short-circuited Mo(110)/wurtzite Al0.67Sc0.33N(0001)/Mo(110) capacitor, 8 cation planes thick, ordered alloy with zigzag chains of the rarer cation, bcc Mo strained to fit the film, abrupt single-domain model, with 1/3 N removed and 1/3 O added for each outermost cation at its top interface, polarized toward the top interface, planes counted from the interface that the polarization points away from by r²SCAN+rVV10 (remark: not checked against measurements) → density of states at the Fermi level in cation plane 7 0.0074 per eV per cation, density of states at the Fermi level in cation plane 8 0.069 per eV per cation